{"formula": "Ir", "sg": "Fm-3m", "case": "Mo migration by the vacancy mechanism, fcc, on Ir's site, paired with a vacancy of Ir", "xc": "r2SCAN meta-GGA", "migration barrier for 3D percolation [eV]": 2.87, "highest transition-state energy among solute hops [eV]": 2.87, "diffusion activation energy [eV]": 4.57, "vacancy formation energy [eV]": 1.58, "E_b (solute–vacancy, positive = attractive) [eV]": -0.12}
{"formula": "SiC", "sg": "F4̄3m", "case": "migration of the Li interstitial, 3C, q=+1", "xc": "HSE06 hybrid DFT", "migration barrier for 3D percolation [eV]": 2.01}
{"formula": "ZnO", "case": "Pt migration by the interstitial mechanism, wurtzite, charge 0", "xc": "r2SCAN meta-GGA", "remark": "this method missed its lab check", "barrier height for (0 0 1) in-plane migration [eV]": 1.29}
{"formula": "AlAs", "case": "migration of the Ti interstitial, q=+1, unpaired electrons: 3", "xc": "RPA+ on HSE06's orbitals", "migration energy E_m for 3D transport [eV]": 1.96}